When a T-phase (P42/nmc) ZrO2 (001) film with 6 layers of metal ions and vacuum on both sides (indexed on a 3.6 × 3.6 × 5.2 Å cell, with 2 × (O replaced by NH) on each face per 26 Å² cell) is calculated with r2SCAN+rVV10 (remark: not checked against measurements; sensitive to the arrangement of H), the magnitude of the difference between its faces' vacuum levels is 0.00 eV and the change in ionisation energy from the bare film (from the bulk band edge, mean of both faces) is -1.96 eV.